Relaxed structures from a DFT study of As on Al's site at the Al core of the perfect 60° dislocation in AlAs (F-43m)

They can include metastable forms and reference structures, such as a clean host or a free molecule. Learned potentials proposed many of the starting structures, and made any amorphous part.

The defect in the dipole's cell (Al287As289, charge +2, net moment 1.1 μB), relaxed in r2SCAN:
576
Lattice="18.933 -19.7561 -0.9002 22.6942 19.7561 0.4501 0 0 16.0645" pbc="T T T"
As 24.791 -0.441 -0.245
As 23.022 -3.707 -0.008
Al 18.334 -2.87 -0.021
Al 25.329 -2.864 -0.012
As 20.883 -6.989 0.15
Al 23.193 -6.169 0.123
As 16.085 -3.739 0.072
As 30.373 -3.42 0.144
As 20.662 -16.871 0.205
Al 23.032 -16.029 0.202
As 23.201 -13.562 0.229
Al 25.559 -12.764 0.244
As 25.62 -10.272 0.217
Al 20.94 -9.452 0.213
As 27.975 -6.909 0.182
Al 16.268 -6.19 0.218
Al 30.315 -5.992 0.242
Al 16.14 -16.055 0.261
As 16.29 -13.602 0.324
Al 18.592 -12.747 0.26
As 18.634 -10.288 0.262
Al 27.961 -9.432 0.256
As 11.157 -0.668 0.312
Al 14.071 -9.502 0.38
As 14.013 -7.072 0.384
Al 11.624 -3.057 0.414
Al 32.918 -2.791 0.417
As 11.78 -10.306 0.511
Al 9.454 -6.391 0.62
As 33.657 -0.406 0.596
As 40.48 -0.438 0.606
Al 36.026 0.42 0.615
As 7.135 -7.064 0.729
As 9.442 -4 0.748
As 36.528 2.845 0.774
Al 5.159 -2.844 0.876
Al 32.198 3.978 0.928
Al 34.488 7.039 0.895
Al 8.191 0.35 1.03
Al 1.222 0.45 1.047
As 32.159 6.368 1.002
As 5.762 -0.43 1.058
As 30.321 0.9 1.115
As 8.858 2.761 1.125
Al 29.839 10.278 1.111
As 29.886 3.274 1.201
As 11.33 6.025 1.243
Al 27.568 7.091 1.213
As 13.674 9.461 1.247
As 27.536 9.511 1.219
Al 11.356 3.489 1.271
As 25.32 6.19 1.319
Al 13.666 6.945 1.309
As 20.682 9.45 1.335
Al 16.023 10.279 1.312
Al 22.988 10.292 1.307
As 16.089 12.764 1.306
As 23.045 12.75 1.329
Al 18.449 13.567 1.347
Al 25.349 13.609 1.287
As 16.255 2.855 1.446
Al 25.458 3.746 1.381
As 18.413 6.159 1.379
Al 20.724 6.989 1.371
As 18.655 16.033 1.402
As 25.535 16.065 1.362
Al 21.031 16.884 1.409
As 23.217 2.862 1.484
Al 18.569 3.696 1.473
As 14.426 -0.508 1.58
As 21.356 -0.436 1.736
Al 16.681 0.409 1.652
Al 23.62 0.428 1.73
As 28.292 -0.295 1.761
As 19.516 -3.711 2.008
As 26.641 -3.603 2.04
Al 21.8 -2.875 1.971
As 24.415 -6.955 2.145
Al 19.705 -6.168 2.149
Al 14.927 -2.911 2.068
Al 29 -2.732 2.083
Al 19.547 -16.03 2.22
Al 22.051 -12.732 2.236
As 22.111 -10.262 2.222
Al 24.442 -9.439 2.215
As 17.421 -7.011 2.225
Al 26.744 -6.105 2.166
As 17.216 -16.906 2.258
As 19.724 -13.57 2.261
Al 15.181 -12.757 2.341
As 29.122 -10.319 2.279
Al 17.488 -9.465 2.274
As 31.481 -6.889 2.275
As 15.202 -10.317 2.374
Al 12.866 -6.294 2.409
Al 33.864 -6.139 2.408
As 12.753 -3.87 2.396
Al 10.629 -9.544 2.541
As 34.026 -3.658 2.452
Al 36.463 -2.874 2.511
Al 32.589 0.737 2.474
As 10.601 -7.139 2.603
As 37.018 -0.449 2.64
Al 39.398 0.421 2.622
Al 6.045 -6.223 2.761
Al 8.432 -3.119 2.793
Al 35.491 3.762 2.787
As 6.123 -3.785 2.863
As 33.172 3.054 2.912
As 35.575 6.191 2.882
As 2.312 -0.411 3.043
Al 31.023 7.106 3.049
As 8.991 -0.734 3.076
Al 4.69 0.447 3.068
As 5.242 2.876 3.105
Al 7.67 3.634 3.131
As 30.994 9.514 3.099
As 7.786 6.123 3.155
As 28.729 6.331 3.207
Al 10.155 6.913 3.231
Al 12.508 10.336 3.236
Al 26.405 10.32 3.241
As 12.667 2.759 3.316
Al 28.74 3.924 3.264
As 14.887 6.142 3.338
Al 24.17 7.012 3.333
As 17.195 9.45 3.328
As 24.123 9.462 3.309
Al 19.527 10.272 3.343
As 26.435 12.757 3.282
Al 21.924 13.579 3.346
As 26.578 2.93 3.419
Al 15.005 3.663 3.418
As 21.888 6.163 3.386
Al 17.222 6.975 3.376
As 19.595 12.738 3.351
As 22.134 16.039 3.405
Al 24.471 16.915 3.386
Al 13.177 0.326 3.498
As 19.77 2.863 3.504
Al 22.051 3.709 3.479
As 17.885 -0.436 3.703
Al 20.159 0.418 3.707
As 24.864 -0.414 3.76
Al 27.089 0.55 3.757
As 23.031 -3.694 4.005
Al 18.337 -2.871 3.997
Al 25.341 -2.849 4.015
Al 23.197 -6.16 4.138
As 16.092 -3.743 4.092
As 20.662 -16.871 4.218
Al 23.031 -16.03 4.213
As 23.2 -13.563 4.242
As 25.618 -10.275 4.231
Al 20.94 -9.449 4.227
As 20.887 -6.984 4.163
As 27.969 -6.914 4.196
Al 16.268 -6.193 4.235
As 30.343 -3.43 4.165
Al 16.116 -16.058 4.268
As 16.282 -13.604 4.335
Al 25.558 -12.767 4.254
Al 18.586 -12.747 4.273
As 18.633 -10.287 4.276
Al 27.959 -9.435 4.267
Al 30.305 -5.997 4.254
As 11.129 -0.694 4.265
Al 14.07 -9.506 4.396
As 14.014 -7.077 4.4
Al 11.621 -3.075 4.424
Al 32.858 -2.752 4.431
As 11.78 -10.313 4.527
Al 9.453 -6.396 4.637
As 40.486 -0.443 4.609
As 33.374 -0.304 4.569
Al 35.869 0.449 4.604
As 7.134 -7.066 4.746
As 9.436 -4.008 4.763
As 36.49 2.851 4.782
Al 5.159 -2.847 4.896
Al 34.486 7.03 4.916
Al 32.17 3.937 4.987
As 32.168 6.336 5.026
As 5.75 -0.429 5.088
Al 1.223 0.45 5.051
Al 8.171 0.356 5.083
As 8.853 2.763 5.147
Al 29.84 10.276 5.13
As 29.92 3.116 5.188
Al 27.571 7.096 5.231
As 27.535 9.515 5.236
Al 11.355 3.485 5.287
As 11.329 6.022 5.259
As 25.321 6.197 5.342
Al 13.665 6.943 5.324
As 13.673 9.46 5.262
Al 16.022 10.278 5.327
Al 22.989 10.29 5.326
As 23.046 12.749 5.346
As 16.09 12.764 5.319
Al 25.35 13.606 5.308
Al 25.444 3.755 5.431
As 18.413 6.156 5.396
Al 20.724 6.987 5.391
As 20.682 9.449 5.352
Al 18.45 13.565 5.36
As 18.656 16.029 5.411
As 25.535 16.062 5.382
Al 21.031 16.88 5.419
As 16.254 2.85 5.462
As 23.21 2.861 5.505
Al 18.568 3.693 5.491
As 14.41 -0.516 5.595
As 21.371 -0.435 5.745
Al 16.668 0.402 5.667
Al 23.638 0.428 5.732
As 28.262 -0.368 5.793
As 19.522 -3.709 6.025
Al 21.805 -2.874 5.987
As 26.62 -3.653 6.062
Al 14.924 -2.916 6.082
Al 28.965 -2.769 6.118
Al 19.538 -16.033 6.228
Al 22.046 -12.737 6.249
As 22.104 -10.269 6.237
Al 24.434 -9.452 6.229
As 17.426 -7.009 6.242
As 24.401 -6.973 6.161
Al 19.709 -6.167 6.165
Al 26.728 -6.134 6.185
Al 30.215 0.937 6.161
As 17.204 -16.905 6.263
As 19.718 -13.573 6.273
As 29.122 -10.316 6.293
Al 17.493 -9.462 6.29
As 31.481 -6.884 6.287
Al 15.192 -12.753 6.359
As 15.21 -10.316 6.388
Al 12.866 -6.299 6.423
Al 33.863 -6.126 6.411
As 12.752 -3.877 6.408
As 34.026 -3.638 6.437
Al 36.463 -2.866 6.515
Al 10.63 -9.549 6.557
As 10.601 -7.143 6.619
As 36.984 -0.434 6.587
Al 39.379 0.423 6.603
Al 6.047 -6.224 6.778
Al 8.443 -3.115 6.809
Al 32.649 0.698 6.757
Al 35.516 3.78 6.823
As 6.133 -3.785 6.88
As 35.59 6.206 6.905
As 33.226 3.059 6.956
As 9.048 -0.74 7.107
As 2.295 -0.409 7.055
Al 4.661 0.455 7.079
As 5.237 2.88 7.12
Al 7.665 3.644 7.145
Al 31.029 7.099 7.061
As 30.996 9.508 7.115
Al 28.77 3.928 7.203
As 7.783 6.13 7.17
As 28.731 6.331 7.22
Al 10.154 6.916 7.244
As 12.665 2.747 7.332
As 17.194 9.448 7.342
As 24.124 9.464 7.33
Al 12.508 10.34 7.25
Al 26.41 10.311 7.264
As 26.439 12.752 7.302
As 26.608 2.906 7.428
Al 15.002 3.659 7.432
As 14.885 6.138 7.353
As 21.892 6.161 7.405
Al 17.22 6.974 7.39
Al 24.173 7.015 7.356
Al 19.524 10.271 7.358
As 19.592 12.737 7.366
Al 21.921 13.578 7.361
As 22.128 16.038 7.419
Al 24.461 16.916 7.398
Al 13.178 0.311 7.528
As 19.771 2.862 7.523
Al 22.053 3.706 7.502
As 17.894 -0.436 7.713
Al 20.172 0.418 7.72
As 24.815 -0.436 7.788
Al 27.036 0.49 7.753
As 23.024 -3.706 8.024
Al 18.339 -2.87 8.012
Al 25.333 -2.868 8.032
As 16.092 -3.74 8.108
As 20.656 -16.87 8.229
Al 23.026 -16.028 8.227
As 25.618 -10.275 8.247
Al 20.939 -9.453 8.244
As 20.883 -6.989 8.181
As 27.972 -6.918 8.213
Al 23.192 -6.17 8.156
As 30.36 -3.427 8.184
Al 16.135 -16.056 8.291
As 23.198 -13.562 8.257
Al 25.556 -12.765 8.271
Al 18.591 -12.747 8.291
As 18.634 -10.288 8.293
Al 27.96 -9.437 8.284
Al 16.271 -6.192 8.251
Al 30.31 -5.994 8.271
As 16.29 -13.602 8.354
Al 14.075 -9.516 8.41
As 14.021 -7.089 8.406
Al 11.635 -3.085 8.439
As 11.159 -0.697 8.378
As 11.782 -10.314 8.544
Al 32.908 -2.773 8.455
As 40.47 -0.435 8.604
Al 36 0.428 8.643
Al 9.454 -6.402 8.654
As 33.631 -0.387 8.673
As 7.134 -7.073 8.762
As 9.445 -4.01 8.78
As 36.523 2.85 8.808
Al 5.147 -2.848 8.902
Al 34.486 7.03 8.934
Al 32.181 3.938 8.999
As 32.168 6.338 9.046
As 5.723 -0.426 9.091
Al 8.126 0.37 9.059
Al 1.212 0.452 9.062
Al 29.84 10.267 9.146
As 8.845 2.764 9.16
As 29.915 3.126 9.178
Al 11.347 3.488 9.292
As 11.327 6.023 9.273
Al 13.664 6.945 9.338
Al 27.585 7.066 9.258
As 13.672 9.461 9.277
As 27.541 9.491 9.257
Al 16.021 10.282 9.337
Al 22.985 10.292 9.342
As 16.087 12.769 9.325
Al 25.344 13.608 9.319
Al 25.469 3.741 9.436
As 18.412 6.158 9.411
As 25.327 6.185 9.358
Al 20.722 6.989 9.405
As 20.68 9.45 9.367
As 23.042 12.75 9.362
Al 18.447 13.571 9.372
As 18.653 16.038 9.419
As 25.525 16.064 9.393
Al 21.029 16.885 9.433
As 16.254 2.852 9.478
As 23.226 2.858 9.523
Al 18.568 3.695 9.506
As 14.431 -0.509 9.619
Al 16.689 0.406 9.681
As 21.368 -0.436 9.77
As 28.269 -0.372 9.794
Al 23.636 0.423 9.767
As 19.52 -3.711 10.042
Al 21.803 -2.876 10.005
Al 30.287 0.884 9.973
As 26.623 -3.657 10.078
Al 14.935 -2.916 10.105
Al 28.969 -2.769 10.128
Al 19.55 -16.03 10.249
Al 24.435 -9.452 10.247
As 24.402 -6.975 10.178
Al 19.708 -6.168 10.182
Al 26.729 -6.136 10.2
As 17.224 -16.903 10.285
As 19.724 -13.571 10.292
Al 22.05 -12.736 10.268
As 22.106 -10.269 10.254
As 29.121 -10.319 10.31
Al 17.492 -9.463 10.307
As 17.424 -7.01 10.259
As 31.481 -6.89 10.305
Al 15.193 -12.751 10.377
As 15.208 -10.313 10.409
Al 12.877 -6.332 10.433
Al 33.867 -6.148 10.432
As 12.774 -3.914 10.409
As 34.042 -3.672 10.466
Al 36.477 -2.875 10.537
Al 10.627 -9.557 10.573
As 10.602 -7.151 10.634
As 37.07 -0.455 10.631
Al 39.429 0.421 10.636
Al 32.691 0.679 10.704
Al 6.036 -6.234 10.788
Al 8.408 -3.145 10.811
Al 35.514 3.777 10.836
As 6.101 -3.794 10.891
As 35.592 6.203 10.921
As 33.225 3.05 10.974
As 8.89 -0.735 11.11
As 2.292 -0.405 11.069
Al 4.663 0.459 11.099
As 5.234 2.882 11.135
Al 31.028 7.09 11.08
As 30.993 9.5 11.133
Al 7.661 3.645 11.16
As 7.781 6.13 11.186
As 28.748 6.275 11.247
Al 28.805 3.854 11.266
Al 10.152 6.915 11.26
As 24.12 9.459 11.342
Al 12.507 10.336 11.267
Al 26.403 10.313 11.27
As 26.428 12.751 11.313
As 12.661 2.789 11.356
As 26.617 2.896 11.449
As 14.887 6.148 11.369
As 21.888 6.161 11.418
Al 17.223 6.98 11.405
Al 24.172 7.008 11.366
As 17.193 9.454 11.356
Al 19.524 10.276 11.373
As 19.591 12.743 11.379
Al 21.92 13.583 11.376
As 22.129 16.044 11.434
Al 24.464 16.919 11.416
Al 13.232 0.393 11.538
As 19.771 2.862 11.536
Al 15.014 3.673 11.45
Al 22.054 3.707 11.511
As 17.888 -0.437 11.733
Al 20.162 0.418 11.737
As 24.856 -0.431 11.813
Al 27.093 0.494 11.783
As 11.158 -0.826 11.924
As 23.026 -3.704 12.04
Al 18.342 -2.871 12.03
Al 25.337 -2.869 12.047
As 16.096 -3.745 12.127
Al 23.031 -16.028 12.249
As 20.884 -6.989 12.198
As 27.972 -6.92 12.23
Al 23.194 -6.169 12.172
As 30.36 -3.431 12.199
As 20.664 -16.869 12.251
Al 16.142 -16.054 12.307
As 23.201 -13.562 12.276
Al 25.557 -12.765 12.29
Al 18.594 -12.746 12.308
As 18.635 -10.287 12.31
As 25.619 -10.276 12.264
Al 20.94 -9.452 12.261
Al 27.961 -9.438 12.301
Al 16.27 -6.197 12.268
Al 30.31 -5.995 12.287
As 16.293 -13.601 12.371
Al 14.071 -9.512 12.433
As 14.016 -7.082 12.439
Al 11.61 -3.175 12.428
Al 32.907 -2.793 12.464
As 11.779 -10.318 12.561
As 33.664 -0.414 12.625
As 40.495 -0.44 12.64
Al 36.032 0.427 12.647
Al 9.446 -6.413 12.665
As 7.126 -7.073 12.775
As 9.408 -4.023 12.789
As 36.528 2.852 12.822
Al 5.154 -2.848 12.928
Al 34.484 7.025 12.949
Al 32.17 3.917 13.017
As 5.733 -0.421 13.114
Al 8.137 0.39 13.133
Al 1.227 0.452 13.089
As 32.167 6.321 13.063
As 8.85 2.779 13.177
Al 27.573 7.079 13.247
Al 29.834 10.271 13.156
As 29.945 3.021 13.263
Al 11.356 3.507 13.334
As 11.326 6.034 13.294
As 13.672 9.462 13.295
As 27.533 9.501 13.261
As 16.091 12.76 13.348
Al 25.346 13.61 13.337
Al 25.464 3.735 13.448
As 18.412 6.159 13.427
As 25.324 6.181 13.369
Al 13.666 6.948 13.359
Al 20.723 6.99 13.42
As 20.68 9.452 13.383
Al 16.023 10.277 13.358
Al 22.986 10.293 13.355
As 23.042 12.753 13.377
Al 18.45 13.565 13.392
As 18.662 16.03 13.442
As 25.528 16.067 13.413
As 16.255 2.854 13.494
As 23.218 2.859 13.533
Al 18.571 3.696 13.52
Al 21.036 16.884 13.453
As 14.403 -0.507 13.618
Al 16.669 0.406 13.693
As 21.359 -0.439 13.778
As 28.309 -0.374 13.848
Al 23.624 0.423 13.764
Al 21.803 -2.877 14.02
As 19.52 -3.712 14.059
As 26.622 -3.659 14.093
Al 14.922 -2.914 14.106
Al 28.967 -2.769 14.144
As 24.401 -6.976 14.194
Al 19.708 -6.169 14.199
Al 26.728 -6.137 14.215
As 17.222 -16.904 14.304
Al 19.551 -16.031 14.268
As 19.724 -13.572 14.309
Al 22.05 -12.737 14.285
As 22.106 -10.27 14.271
As 29.121 -10.313 14.329
Al 17.493 -9.463 14.324
Al 24.435 -9.453 14.263
As 17.425 -7.01 14.276
As 31.483 -6.886 14.323
Al 15.195 -12.751 14.393
As 15.209 -10.314 14.427
As 12.744 -3.862 14.445
Al 30.292 0.857 14.422
Al 12.864 -6.293 14.457
Al 33.869 -6.148 14.451
As 34.046 -3.67 14.482
Al 10.629 -9.545 14.587
Al 36.481 -2.877 14.553
Al 32.799 0.638 14.645
As 10.6 -7.138 14.651
As 37.061 -0.455 14.657
Al 39.426 0.419 14.658
Al 6.046 -6.223 14.807
Al 8.44 -3.112 14.841
As 6.131 -3.782 14.91
Al 35.526 3.777 14.853
As 35.593 6.203 14.937
As 33.237 3.031 14.982
As 9.065 -0.74 15.092
As 2.299 -0.406 15.095
Al 4.671 0.454 15.128
Al 31.019 7.112 15.077
As 30.992 9.518 15.143
As 5.239 2.881 15.155
Al 7.666 3.647 15.188
Al 28.767 3.937 15.201
As 7.783 6.133 15.206
As 28.724 6.341 15.251
Al 10.154 6.921 15.284
Al 12.508 10.339 15.286
Al 26.407 10.314 15.285
As 26.437 12.755 15.328
As 12.671 2.76 15.367
As 14.887 6.144 15.386
As 21.89 6.162 15.432
Al 17.222 6.977 15.423
Al 24.172 7.012 15.376
As 17.194 9.451 15.376
As 24.123 9.463 15.356
Al 19.525 10.274 15.391
As 19.592 12.741 15.4
Al 21.921 13.582 15.395
Al 24.463 16.919 15.436
As 26.616 2.891 15.456
Al 15.007 3.666 15.466
Al 22.051 3.707 15.525
As 22.128 16.042 15.456
Al 13.189 0.324 15.558
As 19.77 2.863 15.552
As 17.882 -0.435 15.745
Al 20.161 0.418 15.75
Al 27.015 0.462 15.755
